Computed values

| Crystal | Space group | Case | Method | Remark | Result |
|---|---|---|---|---|---|
| gaseous ClF | - | name: chlorine monofluoride | binary-encounter-Bethe (BEB) theory on Hartree-Fock orbitals with an ωB97M-V threshold | not checked against measurements | maximum total electron-impact ionization cross section 4.04 Å²; position of the maximum in the electron ionisation cross-section 90 eV |
| aqueous [Bi(H2O2)(OH)(H2O)4]²⁺ | - | distorted pentagonal pyramidal, singlet, ligand bound by 1 OH, protonated at O and coordinated O; ligand, in any protonation state: peroxide | ωB97M-V/SMD//B3LYP-D4 with no outer waters | - | HOMO energy level (E_HOMO) -11.303 eV; ε_LUMO (orbital may be diffuse) 0.317 eV; solvation energy ΔE_solv in implicit solvent -1005.5 kJ/mol; dipole moment about the center of mass 9.37 D |
| gas-phase conversion of TaF5 to Ta(CH3O)F4 via protonolysis by CH3OH with release of HF | - | - | ωB97M-V//ωB97X-D3(BJ) | this method missed its lab check on activation energies; the saddle lies below the separated products | enthalpy of activation at 298 K (singlet pathway, from separated reactants) -12.5 kJ/mol |
| amorphous InGaZnO4 (cooled at 270 K/ps) | - | In atom (with a share of the trapped electrons; neighbours O at 2.22, 2.25, 2.25, 2.28 and 2.30 Å; nearest metal Ga at 2.92 Å; 1.92 Å from the defect) at an O vacancy (charge 0; the missing O was bonded to 1 In, 1 Ga and 2 Zn; nearest metals Ga at 1.5 Å, In at 1.9 Å, Zn at 2.2 Å, Zn at 2.5 Å and In at 3.5 Å) | HSE06 on r²SCAN geometries | such values missed their lab check, which had only other elements; a learned potential made the glass | C_Q (e²qQ/h) of ¹¹⁵In -141 MHz; quadrupole asymmetry parameter η 0.27 |
| bare Ru(0001) | - | C atom (bonded to H, 2 C and Zr; one of 5 alike) of intact adsorbed ZrCp(NMe2)3, coverage 0.99 per nm² | PBEsol ΔSCF on r²SCAN+rVV10 geometries | not checked against measurements; the hole is probably overscreened in this small cell; a charge-transfer final state, so the main line may lie higher | core-level C 1s binding-energy shift (relative to C bonded to H, 2 C and Zr in gaseous ZrCp(NMe2)3, after adding the adsorbate-free surface's work function) 0.42 eV |
| H2PO4⁻ attack on a Zr(OH)3-OZr(OH)3 cluster representing ZrO2 with Zr–O bond rupture in aqueous medium | - | 1 M etchant, 3 more waters treated explicitly, bond from the metal to the incoming group forms first | PBE0-D3(BJ)/SMD//B3LYP-D4 | this method missed its lab check; the metal has fewer neighbors than in many solids, so may react far more easily than its film; the metal may hold too few waters; ωB97M-V's barriers on metals are below measured ones; forms with a further bridge, which can be much lower, were left out | Gibbs free energy barrier at 25 °C (largest rise from the reactants or any preceding minimum) 43.9 kJ/mol; log10 of the pseudo-first-order Eyring rate constant per bond in s⁻¹ at 25 °C and 1 mol/L etchant 5.1 |
| otherwise bare Si(001)-(2×1) | - | reaction GaCH3* → Ga* + CH3* (decomposition of an adsorbed fragment; the group's CH3 moves to a surface Si atom that is two bonds from its site) bridging the two atoms of one dimer (Si and Si), lateral cell area of 2.36 nm² | transition-state theory on HSE06-D3(BJ)//r²SCAN+rVV10 | r2SCAN+rVV10 missed its lab check on barriers; the surface rearranged as it relaxed | log10 of the rate coefficient in s⁻¹ for crossing the barrier from the path's starting point at 400 °C 5.2; log10 of the rate coefficient in s⁻¹ for crossing the barrier from the path's starting point at 600 °C 6.8; log10 of the rate coefficient in s⁻¹ for crossing the barrier from the path's starting point at 800 °C 7.9; log10 of the rate coefficient in s⁻¹ for crossing the barrier from the path's starting point at 1000 °C 8.6 |
| Al-terminated γ-TiAl(110) with one Ti atom replaced by Sb at a depth of 4.2 Å | - | Miller indices refer to the four-atom cell | r²SCAN+rVV10 on rescaled rev-vdW-DF2 geometries | the same calculation in rev-vdW-DF2 missed its lab check on pure metals; the slab may have a lower magnetic state | formation energy of substitutional Sb at the Ti site relative to SbH3(g) − 3/2 H2(g) and Ti(s) -0.34 eV |
| IrO2 | P42/mnm | F at an interstitial site, F incorporated from HF with loss of H2, at its preferred site coordinated to 2 Ir and 6 O | RPBE on rescaled r²SCAN geometries | not checked against measurements | solution energy without ZPE correction 5.05 eV; solution energy E_sol with r²SCAN ZPE 5.02 eV |
| gas-phase EI fragmentation pathway ScOF + e⁻ → ScO + F⁺ + 2e⁻ | - | - | CCSD(T)//ωB97X-D3(BJ) | not checked against measurements | thermochemical threshold at 0 K 23.37 eV |
| baddeleyite-type HfO2 | - | Ir-for-Hf substitution, M_tot = 0 μ_B at q = -5, M_tot = 1 μ_B at q = -6, metastable state at q = -5 | HISS | the same atoms are lower as another defect; an unsure charge correction; the host also self-traps holes; such values missed their lab check | emission FWHM at 0 K for hole capture in charge state -6 0.46 eV |
| Si-terminated IrSi(011) with one Ir atom 0.8 Å below the surface replaced by Zn | - | crystal axes b, a, c in order of increasing length | r²SCAN+rVV10 on rescaled rev-vdW-DF2 geometries | the same calculation in rev-vdW-DF2 missed its lab check on pure metals; reference state: a whole plane shifted sideways, so it may depend on the slab's size | seg. energy (ref. like site at depth 3.5 Å, negative favors this site) -0.34 eV |
| Mo grown pseudomorphically on Al(110) | - | 3 ML | r²SCAN+rVV10 | - | work function (WF) 4.13 eV; closest film–substrate contact to Al, first film layer 2.73 Å; unsigned Hirshfeld spin moment per atom in the outermost layer 0.00 μ_B; Ed − EF of the surface layer -0.07 eV |
| a-InGaZnO (In:Ga:Zn = 4:1:1) | - | O atom (bonded to 2 In and 1 Ga at 1.85 to 2.12 Å), defect-free quenched configuration #1 | HSE06 on r²SCAN geometries | such values missed their lab check; a learned potential made the glass | oxygen-17 quadrupolar coupling C_Q 4.08 MHz |
| hexagonal La2O3 | P-3m1 | Co-for-La substitution, lowest-energy configuration for each charge state | r2SCAN meta-GGA | the supercell may bias an open shell's anisotropy; not checked against measurements | slope of the defect formation energy versus biaxial strain in the (001) plane (tensile positive) for charge state 0 174 meV/%; strain derivative of the defect formation energy for uniaxial stress along [100] (tensile strain positive), charge state 0, minimum over defect orientations 25 meV/%; strain derivative of the defect formation energy for uniaxial stress along [100] (tensile strain positive), charge state 0, maximum over defect orientations 38 meV/% |
| SiHOC(CH3)(CHC(CH3)(O))(ads) → SiOC(CH3)(CHC(CH3)(O))(ads) + H(ads) on Rh(111) | - | - | harmonic transition-state theory on rev-vdW-DF2 | this method missed its lab check on barriers | log10 of the forward rate constant in s⁻¹ at 200 °C 11.4; log10 of the forward rate constant in s⁻¹ at 300 °C 11.7; log10 of the forward rate constant in s⁻¹ at 400 °C 12.0; log10(k_rev/s⁻¹) at 300 °C, per site at unit coverages 10.3 |
| w-AlN | - | N-on-Al antisite, M_tot = 2 μ_B at q = -2, M_tot = 1 μ_B at q = -3, metastable state at q = -3 | HSE06 hybrid DFT | - | offset ΔQ of the potential energy curve minima for charge states -2 and -3 2.60 amu^½ Å; ΔR_max between charge states -2 and -3 0.53 Å |
| HfO4Zr | Cmmm | B at an interstitial site | DD-RSH-CAM | a lower state may be missing; an unsure finite-size correction; a charge may not be stable; the carriers may be the host's own; this method missed its lab check | trap level Et − Ev (5-/4-) 5.92 eV; trap depth Ec − Et (5-/4-) 0.53 eV |
| diamond (C) | - | Co at an interstitial site, in the q = -1 charge state | HSE06 (partly with r²SCAN force constants) + T-matrix | not checked against measurements; from a small supercell, whose images affect the defect strongly | phonon frequency at the scattering resonance 5.9 THz |
| an extra O atom in amorphous Ta36Si14N50 | - | mean over cells | r²SCAN on a learned potential's geometries | a learned potential made the glass; too high, as those sites weren't relaxed in DFT | median energy of its other sites above the most stable 2.94 eV |
| reaction SiCl3(OSiH3)(g) → SiCl2(OSiH3)(g) + Cl(g) | - | - | r²SCAN-D4//ωB97X-D3(BJ) | not checked against measurements | ΔE_diss(0 K) 4.68 eV |
| adsorbate-free CoSi2(111) cut to expose an intact Si-Co-Si sandwich layer | - | O atom (bonded to C, and to Si and Co of the surface) of intact adsorbed HCHO, 0.91 nm⁻² coverage | RPBE ΔSCF on r²SCAN+rVV10 geometries | not checked against measurements | O 1s CLS vs. C-bonded O in gas-phase HCHO (WF of the adsorbate-free surface added) -2.93 eV |
| process ZnO(g) + e⁻ → Zn⁺(g) + O(g) + 2e⁻ | - | - | CCSD(T)//ωB97X-D3(BJ) | not checked against measurements; the neutral has a lower form | thermochemical threshold at 0 K 10.44 eV |
| aqueous-phase [In(C6H4O2)(OH)(H2O)3] | - | octahedral, singlet, ligand bound by 2 phenolic O; ligand, in any protonation state: catecholate | B3LYP-D4/C-PCM with no outer waters | - | shortest bond length from In to the ligand's phenolic O 2.121 Å; longest bond length from In to the ligand's phenolic O 2.137 Å; d(In–OH) 2.060 Å; min. In–water bond length 2.310 Å; longest In–water bond distance 2.340 Å |